Calculated properties

Within r²SCAN, BYF [No. 12] is found to have a MCIA on 4H-SiC(0001) (mismatch ≤ 2%) of 189 Å² and a misfit strain for the best simple match to 4H-SiC(0001) of 11.8 %.